Computed values

Calculations on Pb2LaCl2F5 (Cmcm) with r2SCAN+rVV10 yield a density of 7.05 g/cm³, an energy above competing phases of 58 meV/atom and a cohesive energy of 4.77 eV/atom.

With r²SCAN, we obtain for CoRuAlSi (P4mm) a density of 7.53 g/cm³, an energy above competing phases of 15 meV/atom, a cohesive energy of 5.45 eV/atom and a states at Fermi level of 0.19 per eV per atom.

Calculations on rocksalt-derived Mg2NbN3 (C2/m) with r²SCAN yield a density of 4.88 g/cm³, an energy above competing phases of 17 meV/atom and a cohesive energy of 5.26 eV/atom.

With r²SCAN, we obtain for NbV7S14 (P-3) a density of 3.76 g/cm³, an energy above competing phases of 53 meV/atom, a cohesive energy of 4.77 eV/atom and a states at Fermi level of 0.25 per eV per atom.

Calculations on NaTaPd6 (Pmmn) with r²SCAN yield a density of 11.23 g/cm³, an energy above competing phases of 70 meV/atom, a cohesive energy of 4.48 eV/atom and a states at Fermi level of 0.62 per eV per atom.

With r²SCAN, we obtain for Y3IrTe2 (P-3m1) a density of 7.06 g/cm³, an energy above competing phases of 52 meV/atom, a cohesive energy of 5.35 eV/atom and a states at Fermi level of 0.30 per eV per atom.

Calculations on YCo4Si (Cmmm) with r²SCAN yield a density of 7.00 g/cm³, an energy above competing phases of 83 meV/atom, a cohesive energy of 4.90 eV/atom and a states at Fermi level of 0.65 per eV per atom.

Calculations on Tl2Te (P-3m1) with r2SCAN+rVV10 yield a density of 8.60 g/cm³, an energy above competing phases of 27 meV/atom and a cohesive energy of 2.72 eV/atom. Experiment gives Tl2Te (C2/c) a cohesive energy of 2.22 eV per atom (heats of formation).